DFT results

compound  symmetry  case  method  specific surface energy [J m⁻²]
cubic La₃LiSnTe₃  Pm3̄m  (100)-oriented surface  r2SCAN+rVV10  0.56